First-principles data

| Compound | Space group | Theory | Remark | net magnetization [μB/atom] |
|---|---|---|---|---|
| tetragonal Hf4N8NbSc2Zr | P4/mmm | r²SCAN | - | 0.0 |
| orthorhombic magnesium zinc oxide (MgZn5O6) | Cmc21 | HSE | - | 0.0 |
| tetragonal Sr3Rh2 intermetallic | P4/mbm | r²SCAN | - | 0.1 |
| BiSbSeS2 | Pnma | HSE06+D3 | - | 0.0 |
| monoclinic potassium sodium iron oxide (K3NaFe2O8) | C2/c | r²SCAN | - | 0.0 |
| rhombohedral cerium samarium nitride (CeSmN2) | R-3m | r²SCAN | 4f moments left out; the magnetic order is undecided | 0.0 |
| orthorhombic calcium beryllium gold nitride (Ca4Be3Au2N4) | Amm2 | r²SCAN | - | 0.0 |
| monoclinic AgBO2 (silver metaborate) | P21/c | r²SCAN | - | 0.0 |
| B37N35 | P3m1 | r²SCAN | - | 0.0 |
| SrCd3B8O16 | P63 | r²SCAN | - | 0.0 |
| monoclinic titanium tin oxide (Ti3SnO8) | P2 | r²SCAN+rVV10 | - | 0.0 |
| monoclinic silver cadmium gallium telluride (Ag3CdGa2Te6) | Pm | OFR2 | - | 0.0 |